Computed values

Q: What does r2SCAN + T-matrix and Boltzmann transport give for the point defect Nb_Ge in zinc-blende Ge0.5Si0.5 [F-43m] (RTA at 300 K, ordered configuration, 1×10²⁰ cm⁻³ defects in the -1 charge state with 2 unpaired electrons each, without scattering by free carriers) (remark: this method missed its lab check on dopants that give free carriers; leaves out scattering by the defect's spin or reorientation; the real, disordered material conducts heat much less well)?
A: The phonon frequency (below which 50% of the heat is carried) is 1.6 THz and the phonon mean free path (below which 50% of the heat is carried) is 640 nm.

Q: What does HSE06 give for monoclinic (P21/c) Hf0.5Zr0.5O2 with Gd on 6.25% of the cation sites and compensating vacancies on 1.56% of the O sites (stress-free, one quasi-random Hf15Zr15Gd2O63 cell) (remark: not checked against measurements)?
A: The shortest edge of the pseudocubic cell is 5.176 Å, the middle edge of the pseudocubic cell is 5.199 Å and the longest edge of the pseudocubic cell is 5.340 Å.

Task: estimate the HSE06 + Boltzmann transport with a constant relaxation time result for LiRhIn2 [Fm-3m] (r2SCAN-relaxed structure) (remark: the same calculation in r2SCAN missed its lab check on Hall coefficients for a constant mean free path).
Answer: ordinary weak-field Hall coefficient at 295 K (negative if electron-like) 1.09 ×10⁻¹⁰ m³/C

Task: estimate the r2SCAN+rVV10//rev-vdW-DF2 result for the elementary step SiHCl3* + * → SiHCl2* + Cl* on Ru(0001) (remark: the same calculation in rev-vdW-DF2 missed its lab check; it probably has a faster way to split; the saddle is mainly another motion than the bond's breaking; further bonds break past the saddle).
Answer: activation barrier from the adsorbed reactant 0.19 eV and energy of the transition state relative to the gas-phase reactant -0.64 eV

Task: estimate the r2SCAN + T-matrix and Boltzmann transport result for the point defect Ag_Al in corundum (Al2O3) (off-centre Ag configuration, q = -2, n_def = 1 × 10^20 cm^-3, phonon–electron scattering omitted) (remark: this method missed its lab check on dopants that give free carriers; the defect's scattering is probably a little low).
Answer: mean phonon-defect scattering rate from the force-constant change alone (2 THz) 1.1 ns⁻¹, mean phonon-defect scattering rate from the force-constant change alone (3 THz) 5.8 ns⁻¹, mean phonon-defect scattering rate from the force-constant change alone (4 THz) 24 ns⁻¹, mean phonon-defect scattering rate from the force-constant change alone (6 THz) 150 ns⁻¹, mean phonon-defect scattering rate from the force-constant change alone (8 THz) 190 ns⁻¹ and mean phonon-defect scattering rate from the force-constant change alone (12 THz) 210 ns⁻¹

Q: What does rev-vdW-DF2 give for star-C4 adsorbed on Al-terminated γ-TiAl(110) (star-C4: three bare carbon atoms around a fourth)?
A: The shortest bond from adsorbate C to surface Al is 1.94 Å, the shortest bond from adsorbate C to surface Ti is 2.05 Å and the C-C bond length within the adsorbate is 1.47 Å.

Q: What does r2SCAN+rVV10 give for one Ne atom on free-standing monolayer h-BN with a divacancy (at the transition state for permeation) (remark: bonds of the sheet break open)?
A: The distance from the sheet's mid-plane is 0.01 Å, the lateral distance from the defect's centre is 0.49 Å, the Bader charge of Ne is -0.04 e, the shortest distance from the guest Ne to the sheet's B is 2.04 Å, the widening of the opening (mean in-plane move of the nearest atoms away from the guest) is 0.56 Å and the largest displacement of an atom of the sheet is 0.84 Å.

Q: What does CCSD(T)//ωB97X-D3(BJ) give for dissociative electron capture by gaseous VO(OH)3 to give V(OH)3⁻ and atomic oxygen (remark: not checked against measurements; a large triples correction)?
A: The thermochemical threshold energy at 0 K is 5.66 eV.

Q: What does GGA-PBEsol give for the bcc V(110)/fcc Rh(111) interface (bottom-to-top order, ≤2.5% strain, close-packed directions aligned) (remark: the same calculation in r2SCAN missed its lab check; an idealized interface)?
A: The work of adhesion (between the lower V and the upper Rh) is 6.07 J/m².

Task: estimate the HSE06 (partly with r2SCAN force constants) + T-matrix and Boltzmann transport result for Pt on Al's site in wurtzite AlN [P63mc] (charge -3, Pt relaxed off the site, no free-carrier scattering, averaged over directions) (remark: the same calculation in r2SCAN missed its lab check on dopants that give free carriers; the defect's scattering is probably a little low; rough, as it's largely extrapolated to long waves).
Answer: lattice thermal conductivity at 300 K (1e21 defects/cm³) 18.1 W/(m K)

Q: What does PBE0-D3(BJ)/SMD//B3LYP-D4 give for the splitting of the silicon–hydrogen bond of Si(GeH3)(OH)2–H (a cluster mimicking SiGe) by the OH⁻ anion in water (plus 3 explicit H2O, etchant conc. 1 M, proceeding associatively on a path other than the lowest found) (remark: this method missed its lab check)?
A: The Gibbs energy barrier at 25 °C (largest rise from the reactants or any minimum reached first) is 53.6 kJ/mol.

Task: estimate the r2SCAN+rVV10 result for the reaction Si-O + NH3 → Si-NH2 + H-O of one molecule with one Si-O bond in amorphous Si2N2O (at one 1.61 Å bond picked as typical, with the attacked Si bonded to 1 O and 3 N, and the leaving O to 2 Si at an angle of 163° to the bond, with the molecule beside it, before it reacts) (remark: a learned potential made the glass; other bonds change too).
Answer: Bader charge of the attacked Si 3.11 e, Bader charge of the leaving O -1.64 e, Bader charge of the molecule's N -1.39 e and Bader charge of the transferred H 0.44 e

Q: What does rev-vdW-DF2 give for the reaction SiH2Cl2(g) → 1/2 Si(s) + 1/2 SiCl4(g) + H2(g) (remark: not checked against measurements)?
A: The electronic reaction energy is -0.11 eV, the reaction free energy with each gas at 1 bar (200 °C) is -0.29 eV, the reaction free energy with each gas at 1 bar (300 °C) is -0.31 eV and the reaction free energy with each gas at 1 bar (400 °C) is -0.35 eV.

Task: estimate the ωB97M-V without VV10//ωB97X-D3(BJ) result for gaseous SiHMeCl2 (name: dichloro(methyl)silane) (remark: not checked against measurements).
Answer: mean static electronic polarizability 9.80 Å³

Q: What does transition-state theory on HSE06-D3(BJ)//r2SCAN+rVV10 with a ωB97M-V cluster correction give for the etch step (*O)Si(OH)3 + H2O(g) → *OH + Si(OH)4(g) (H2O breaking the last Si-O back bond; once the site has reacted with 1 H2O) on α-quartz SiO2(0001) with 9.7 geminal silanols per nm² (1.44 nm² cell) (remark: r2SCAN+rVV10 missed its lab check on barriers; a higher saddle may lie on the way; the products lie above the transition state)?
A: The log10 of the rate of crossing the barrier in s⁻¹ (from the gas at 1 Torr, per free site, 25 °C) is -13.2, the log10 of the rate of crossing the barrier in s⁻¹ (from the gas at 1 Torr, per free site, 250 °C) is -7.0, the log10 of the rate of crossing the barrier in s⁻¹ (from the gas at 1 Torr, per free site, 600 °C) is -3.6, the log10 of the rate constant of crossing the barrier in s⁻¹ (from the adsorbed state, 25 °C) is -11.9, the log10 of the rate constant of crossing the barrier in s⁻¹ (from the adsorbed state, 250 °C) is -1.6 and the log10 of the rate constant of crossing the barrier in s⁻¹ (from the adsorbed state, 600 °C) is 3.8.

Task: estimate the HSE06-D3(BJ)//r2SCAN+rVV10 result for the reaction Ga(CH3)2* + F* + CH4(g) → Ga(CH3)3* + HF(g) at a top Ga atom (originally bonded to 3 F and 2 O) on fluorinated β-Ga2O3(010), with 11.6 F per nm² (1.37 nm² cell) (remark: not checked against measurements; a state may be metastable; the surface is metastable, as it has a lower form).
Answer: reaction energy of the ligand's uptake 1.86 eV

Task: estimate the optB88-vdW//rev-vdW-DF2 result for CH2NH* → CH2* + NH* on the Mo/N-terminated β-Mo2N(001) surface (remark: the same calculation in rev-vdW-DF2 missed its lab check).
Answer: activation barrier from the adsorbed reactant 1.55 eV and energy of the transition state relative to the gas-phase reactant -0.90 eV

Task: estimate the RPBE//PBE0-D3(BJ) result for the gas-phase reaction ZrF3 → ZrF2 + F (remark: not checked against measurements; a ground state's spin is unsure).
Answer: reaction enthalpy at 298 K 661.0 kJ/mol

Q: What does r2SCAN+rVV10 give for the reaction Ge-O + H2O → Ge-OH + H-O of one molecule with one Ge-O bond in a-GeO2 (at one typical 1.75 Å bond of the attacked GeO4 unit, leaving O shared by 2 Ge with a bond angle of 132°, molecule adjacent prior to reaction) (remark: a learned potential made the glass; other bonds change too)?
A: The distance from the attacked Ge to the leaving O is 1.75 Å, the distance from the attacked Ge to the molecule's O is 5.06 Å, the distance from the molecule's O to the transferred H is 0.98 Å and the distance from the leaving O to the transferred H is 5.60 Å.

Q: What does r2SCAN+rVV10 give for hexafluoroacetylacetone (enol) adsorbed on a free monolayer of MoS2 (coverage 0.72 per nm², intact)?
A: The deformation energy of the surface is 0.00 eV, the deformation energy of the adsorbate is 0.02 eV, the interaction energy of the deformed adsorbate and surface is -0.60 eV and the nonlocal dispersion term of the adsorption energy is -0.45 eV.

Q: What does ωB97M-V/SMD//B3LYP-D4 give for the first transition state in the aqueous cleavage of the Ti-N bond of Ti(OH)3-NHTi(OH)3 (a cluster model of the oxidised surface of a nitride of Ti) by H3PO4 (3 further explicit waters, etchant at 1 mol/L, a path on which the metal first binds the new group; at this point: Ti-O forms)?
A: The Ti-N Wiberg bond order (bond to the leaving group) is 0.56, the intrinsic atomic orbital charge on the central Ti is 1.44 e, the intrinsic atomic orbital charge on the leaving N is -0.94 e and the Ti-O Wiberg bond order (forming bond) is 0.04.

Q: What does LDA give for Er-doped α-PbO2-type TiO2 (2 Er_Ti + 1 V_O per 16 f.u.) (energetically preferred among sampled configurations, mechanically free) (remark: the same calculation in r2SCAN+rVV10 missed its lab check; the rutile cell can't hold a distortion that may lower it; the α-PbO2-type cell is partly reconstructed; these methods wrongly put other TiO2 phases below rutile; the α-PbO2-type cell's phonons weren't tested)?
A: The energy relative to the rutile phase is -47.3 meV per formula unit.

Q: What does LAK + Boltzmann transport with a constant mean free path give for Ca3Pd2 [R-3] (r2SCAN-relaxed structure) (remark: the same calculation in r2SCAN missed its lab check)?
A: The apparent carrier density from the size of the mean Hall coefficient at 295 K is 19.6 ×10²² cm⁻³ and the Hall mobility at 295 K per nm of mean free path is 0.102 cm²/(V s).

Task: estimate the PBEsol on r2SCAN+rVV10 geometries result for a RuAl(110)/FE-Hf0.5Zr0.5O2(001) (Pca2_1)/RuAl(110) junction at zero bias (short circuit) (6 cation layers, ordered cation arrangement, CsCl-type RuAl pseudomorphic to the film, single ferroelectric domain, abrupt junctions, P relative to centrosymmetric cubic fluorite) (remark: not checked against measurements; the film is so thin that its interfaces distort its middle).
Answer: out-of-plane electric field in the film (negative if it opposes the polarization) -0.7 MV/cm

Q: What does r2SCAN ΔSCF on r2SCAN+rVV10 geometries give for a surface Si atom (bonded to 4 Ni and Si, and to C of the adsorbate; 0.1 Å above the adsorbate-free surface's top heavy atom) beside reacted EtCOOH (split into C3H5O (on Ni and Si) and OH (on Si)) on bare NiSi(010), in the setting Pnma, whose b is the shortest axis (coverage 0.89 per nm²) (remark: its lab check passed, but had no case like this; the thin slab distorts; the surface is metastable, as it has a lower form; other products may be lower)?
A: The core-level Si 2p3/2 binding energy (from the Fermi level, calibrated to one measured line) is 99.00 eV, the core-level Si 2p3/2 binding-energy shift (relative to the substrate's own line) is -0.57 eV, the initial-state part of the Si 2p3/2 shift (relative to the substrate's own line) is -0.58 eV and the final-state (screening) part of the Si 2p3/2 shift (relative to the substrate's own line) is 0.01 eV.

Q: What does transition-state theory on r2SCAN+rVV10 give for a single adsorbed W atom on W(110) surface-alloyed with Pt to 25% of the top layer (remark: not checked against measurements; the added element's arrangement is assumed; the prefactor is assumed, and may be tenfold off)?
A: The rate per path of exchange with a surface atom (25 °C) is 2.8e-08 s⁻¹, the rate per path of exchange with a surface atom (100 °C) is 0.00028 s⁻¹, the rate per path of exchange with a surface atom (250 °C) is 10 s⁻¹ and the rate per path of exchange with a surface atom (400 °C) is 3500 s⁻¹.

Q: What does PBE0-D3(BJ)//ωB97X-D3(BJ) give for electron-attachment-induced SiH3 loss from gas-phase As(SiH3)2 giving As(SiH3)⁻ (remark: not checked against measurements)?
A: The thermochemical threshold energy at 0 K is 1.11 eV.

Q: What does r2SCAN+rVV10 give for a single Mg atom adsorbed on Mg(0001) (remark: this method missed its lab check on metal adatoms)?
A: The adsorption energy from the free atom (negative if bound) is -0.839 eV.

Q: What does scalar-relativistic MP2 give for an isolated pair of neutral W and Hg atoms (lowest electronic state found, classical scattering by the repulsive part of the potential, by centre-of-mass energy) (remark: not checked against measurements; less sure, as one determinant describes the pair poorly)?
A: The momentum-transfer cross section (at 100 eV) is 5.73 Å² and the momentum-transfer cross section (at 300 eV) is 3.76 Å².

Q: What does r2SCAN-D4//PBE0-D3(BJ) give for the gas-phase reaction Ga(vinyl)Cl2 → GaHCl2 + C2H2 (remark: not checked against measurements)?
A: The activation enthalpy at 298 K (one step) is 242.8 kJ/mol.

Q: What does transition-state theory on r2SCAN+rVV10 (no better than guessing on published processes) give for the initial uptake of WCl5 after the inhibitor (dimethylamino)trimethylsilane (100 Pa; a full layer wherever it stays) on bare W(110) versus amorphous Si3N4 with 4.3 NH2 and 4.3 NH per nm² (precursor at 10 Pa) (remark: this method missed its lab check on sticking probabilities; first steps on ideal surfaces, not a film's selectivity; one patch of a glass that a learned potential made; the slab has a lower form; this approach missed its lab check on selectivity; uptake on W(110) may be too high)?
A: The log10 of the uptake rate on W(110) over that on Si3N4 (250 °C) is 0.0, the log10 of the uptake rate on W(110) over that on Si3N4 (400 °C) is 0.0 and the log10 of the uptake rate on W(110) over that on Si3N4 (550 °C) is 0.0.

Task: estimate the TASK on r2SCAN geometries result for Hf-doped ZnO (P63mc, 2.08% of Zn sites substituted, 8.8×10²⁰ cm⁻³) (neutral dopants in a periodic supercell, undoped r2SCAN lattice parameters, without SOC) (remark: not checked against measurements).
Answer: mean energy of the Hf d level in the conduction band (above the valence band edge) 5.46 eV, bottom of the Hf d level in the conduction band (above the valence band edge) 5.37 eV, top of the Hf d level in the conduction band (above the valence band edge) 5.66 eV, filling of the Hf d level in the conduction band 0.0 % and share on Hf of the Hf d level in the conduction band 68 %